Computed values

Compound & Space group & System & Method & Remark & Result \\
\hline
TiPt2S2Se4 & P3m1 & at 1 GPa & LDA & - & volume 18.7 Å³ per atom \\
Pd₆AgAu₃In₂ & Cm & - & HISS & - & computed band gap 0.00 eV \\
YMgAl₄ & F4̄3m & - & MACE-MPA-0 (machine-learned potential) & without LO-TO splitting & highest zone-center phonon 352 cm⁻¹ \\
HfTi₂GeO₈ & P2/m & - & PBEsol & - & elastic Debye temperature 642.5 K \\
MgRh₃In₂ & P3̄m1 & - & PBEsol & - & phonon-limited resistivity at 300 K 4.5 μΩ cm \\
MgNb₂Ir₃ & P4/mmm & - & PBEsol & - & formation energy -0.47 eV per atom \\
GaAlB₂P₄ & Cm & - & TASK & doubtful & electron effective mass 0.37 electron masses \\
LiCa₂SbO & P4/mmm & - & rMS-RPBEl & - & volume 20.7 Å³ per atom \\